HSE06 hybrid DFT gives interstitial As in beta-Si3N4 [P63/m] (remark: a lower state may be missing; a charge may not be stable; the carriers may be the host's own; the host's gap may be too narrow; this method missed its lab check) a (3+/2+) CTL above the VBM of 0.03 eV and a (3+/2+) CTL below the CBM of 5.74 eV.

HSE06 hybrid DFT predicts that a Sc substitutional on Sn in tetragonal rutile tin(IV) oxide (remark: less sure for a partly filled d or f shell; a lower state may be missing; a charge may not be stable; the carriers may be the host's own; the host's gap may be too narrow; not checked against measurements) has a (+/0) CTL above the VBM of 0.36 eV and a (+/0) CTL below the CBM of 2.50 eV.

r2SCAN+rVV10 gives substrate-free 1L 2H-WS2 with one Ge adatom (remark: such values missed their lab check) a (2+/+) CTL above the VBM of -0.20 eV, a (2+/+) CTL below the CBM of 2.17 eV, an absolute (+2/+1) transition level (vacuum level = 0) of -6.15 eV, a (+/0) CTL above the VBM of 0.73 eV, a (+/0) CTL below the CBM of 1.25 eV and an absolute (+1/0) transition level (vacuum level = 0) of -5.22 eV.

HSEsol predicts that a defect pair of a F substitutional on O and a Li substitutional on Zn in indium gallium zinc oxide [No. 10] (ordered cation sublattice, most stable configuration taken separately for each charge state) (remark: not checked against measurements) has a (+/0) CTL above the VBM of 0.09 eV, a linear pressure coefficient of ε(+1/0) − E_VBM of -19 meV/GPa and a pressure coefficient of the depth of the (+1/0) charge transition level below the conduction band edge of 42 meV/GPa.

dielectric-dependent range-separated hybrid r2SCAN predicts that a vacancy on an inner site of N in free-standing monolayer WSi2N4 (remark: such values missed their lab check) has a (+/0) CTL above the VBM of 1.27 eV, a (+/0) CTL below the CBM of 1.99 eV, an absolute (+1/0) transition level (vacuum level = 0) of -4.53 eV, a (0/−) CTL above the VBM of 2.01 eV, a (0/−) CTL below the CBM of 1.25 eV and an absolute (0/-1) transition level (vacuum level = 0) of -3.78 eV.

G0W0@r2SCAN + r2SCAN relaxation energies gives an Au substitutional on Zr in ferroelectric orthorhombic zirconium(IV) oxide (remark: spin-orbit coupling matters here, and is left out; less sure for a partly filled d or f shell; a charge may not be stable; the host's gap may be too narrow; not converged with the cell's size; not checked against measurements) a (+/0) CTL above the VBM of 1.25 eV and a (0/−) CTL above the VBM of 1.31 eV.

r2SCAN+rVV10 on r2SCAN geometries gives low-density amorphous SiO2 with a single Na interstitial (energetically preferred site of each cell, arithmetic mean over cells) (remark: not checked against measurements; the glass is a bond-switching model; charge or spin leaves the guest in some cells) a (+/0) CTL above the VBM of 5.55 eV.

r2SCAN+rVV10 + SOC gives substitutional Ga on the Sn site in freestanding 1T-SnS2 monolayer (remark: one charge is never the lowest in HSE06 (negative U); such values missed their lab check) a (+/0) CTL above the VBM of 0.85 eV, a (+/0) CTL below the CBM of 1.10 eV, an absolute (+1/0) transition level (vacuum level = 0) of -6.26 eV, a (0/−) CTL above the VBM of 0.50 eV, a (0/−) CTL below the CBM of 1.46 eV and an absolute (0/-1) transition level (vacuum level = 0) of -6.61 eV.

HSE06 hybrid DFT predicts that a Ru substitutional on Al in ordered In0.125Al0.875N [No. 8] (atomically ordered alloy, substitution at the 4b Wyckoff site, 4 neighbouring N atoms, average site–N distance 1.90 Å) (remark: less sure for a partly filled d or f shell; the host's gap may be too narrow) has a (2+/+) CTL above the VBM of 0.81 eV, a (2+/+) CTL below the CBM of 3.74 eV, a (+/0) CTL above the VBM of 2.45 eV, a (+/0) CTL below the CBM of 2.10 eV, a (0/−) CTL above the VBM of 3.20 eV and a (0/−) CTL below the CBM of 1.35 eV.

DD-RSH-CAM predicts that a Li substitutional on Cd in wurtzite cadmium monosulfide [No. 186] (remark: this method missed its lab check) has a (+/−) CTL above the VBM of 0.73 eV and a (+/−) CTL below the CBM of 2.08 eV.

dielectric-dependent range-separated hybrid r2SCAN gives substitutional Mo on the Zr site in freestanding 1T-ZrS2 monolayer (remark: such values missed their lab check) a (0/−) CTL above the VBM of 1.41 eV, a (0/−) CTL below the CBM of 1.45 eV and an absolute (0/-1) transition level (vacuum level = 0) of -6.10 eV.

HSE06 hybrid DFT gives a substitutional Hf atom in carbon [No. 227] (N↑ − N↓ equivalent to 0 μB at q = 0 and 1 μB at q = -1) a (0/−) CTL above the VBM of 5.02 eV and a (0/−) CTL below the CBM of 0.28 eV.

G0W0@r2SCAN + r2SCAN relaxation energies predicts that Hf on C's site in 4H-SiC [P63mc] (on the 2b site with 4 Si neighbours at a mean 1.88 Å) (remark: spin-orbit coupling matters here, and is left out; less sure for a partly filled d or f shell; an unsure finite-size correction; the host's gap may be too narrow; not converged with the cell's size; not checked against measurements) has a (3+/2+) CTL above the VBM of 0.31 eV.

HISS gives a defect pair of the H interstitial and the N interstitial in monoclinic hafnium(IV) oxide (total magnetization (μB): 1 for q = +1, 0 for q = 0, metastable minimum for q = 0) (remark: one charge is never the lowest (negative U); this method missed its lab check) a (+/0) CTL above the VBM of 2.70 eV and a (+/0) CTL below the CBM of 3.88 eV.

r2SCAN with HSE06 band edges gives the F interstitial in Al3YN4 [No. 8] (ordered alloy) (remark: a lower state may be missing; the guest may have taken a host atom's site; the host's gap may be too narrow) a (2+/+) CTL above the VBM of 1.02 eV, a (2+/+) CTL below the CBM of 2.69 eV, a (+/−) CTL above the VBM of 1.77 eV and a (+/−) CTL below the CBM of 1.94 eV.

r2SCAN with HSE06 band edges gives a H substitutional on N in ordered Ga0.125Al0.875N [No. 8] (ordered alloy, Wyckoff position 4b coordinated by 3 Al and 1 Ga atoms at 1.90 Å on average) (remark: a charge may not be stable; the host's gap may be too narrow) a (−/2−) CTL above the VBM of 5.19 eV and a (−/2−) CTL below the CBM of 0.04 eV.

DD-RSH-CAM gives a W substitutional on Ba in tetragonal barium metatitanate [No. 99] (remark: the perfect host is probably unstable at 0 K; spin-orbit coupling matters here, and is left out; less sure for a partly filled d or f shell) a (4+/3+) CTL above the VBM of 2.71 eV, a (4+/3+) CTL below the CBM of 1.64 eV, a (3+/2+) CTL above the VBM of 2.96 eV and a (3+/2+) CTL below the CBM of 1.40 eV.

HSE06 hybrid DFT gives a Mn substitutional on Hf in ordered Hf0.5Zr0.5O2 [No. 7] (N↑ − N↓ equivalent to 4 μB at q = -1 and 5 μB at q = -2) a (−/2−) CTL above the VBM of 2.71 eV and a (−/2−) CTL below the CBM of 2.91 eV.

DD-RSH-CAM predicts that the P interstitial in ordered PbZr0.5Ti0.5O3 [No. 160] (remark: a lower state may be missing; an unsure finite-size correction; this method missed its lab check) has a (5+/3+) CTL above the VBM of 2.29 eV and a (5+/3+) CTL below the CBM of 2.10 eV.

DD-RSH-CAM gives S on F's site in rutile MgF2 [P42/mnm] (remark: a charge may not be stable; the carriers may be the host's own; the host's gap may be too wide; this method missed its lab check) a (4+/3+) CTL above the VBM of 3.72 eV and a (4+/3+) CTL below the CBM of 10.49 eV.

HSE06 hybrid DFT gives a Ga monovacancy in monoclinic gallium sesquioxide (Ga site, CN = 4 (O), d_avg = 1.84 Å, M = 1 μB (q = 0), 2 μB (q = -1), metastable at q = 0) (remark: one charge is never the lowest (negative U); may be a broken-symmetry spin state) a (0/−) CTL above the VBM of 1.17 eV and a (0/−) CTL below the CBM of 3.04 eV.

G0W0@r2SCAN + r2SCAN relaxation energies gives the Ni interstitial in corundum (aluminum(III) oxide) (remark: a lower state may be missing; less sure for a partly filled d or f shell; an unsure finite-size correction; the carriers may be the host's own; a charge may not be stable; the host's gap may be too narrow; not converged with the cell's size; not checked against measurements) a (4+/3+) CTL above the VBM of 0.94 eV.

r2SCAN with HSE06 band edges gives interstitial N in zinc-blende GaP [F-43m] (remark: a lower state may be missing) a (+/0) CTL above the VBM of 0.33 eV, a (+/0) CTL below the CBM of 1.93 eV, a (0/−) CTL above the VBM of 1.41 eV and a (0/−) CTL below the CBM of 0.85 eV.

DD-RSH-CAM predicts that a Sn substitutional on Se in diarsenic triselenide [No. 12] (4i lattice site, nearest-neighbour shell of 3 As atoms, mean separation 2.64 Å) (remark: a charge may not be stable; this method missed its lab check) has a (0/2−) CTL above the VBM of 0.65 eV and a (0/2−) CTL below the CBM of 0.29 eV.